{"formula": "bare Ta(110) slab", "case": "surface Ta atom (bonded to 10 Ta, and to 2 O of the adsorbate; 0.1 Å above the adsorbate-free surface's top heavy atom) beside reacted O2 (split into 2 × O (on Ta)), coverage 0.81 per nm²", "xc": "PBEsol ΔSCF on r²SCAN+rVV10 geometries", "remark": "other products may be lower", "core-level Ta 4f7/2 binding energy (from the Fermi level, calibrated to one measured line) [eV]": 22.62, "core-level Ta 4f7/2 binding-energy shift (relative to the substrate's own line) [eV]": 1.05}